According to DD-PBE0 on HSE06 geometries, a Fe_Ge center in diamond-cubic Ge (at the measured lattice, charge -2, spin 2, about D2d symmetry, nucleus: Ge with 4 Ge at 2.45 Å, 7.99 Å from the atom with the most spin, mean of 8 alike) (remark: the isotropic part lacks core polarization) has a ⁷³Ge isotropic HF parameter a of -1.35 MHz and a ⁷³Ge anisotropic hf coupling A_aniso (A∥ = A_iso + 2A_aniso) of -0.08 MHz.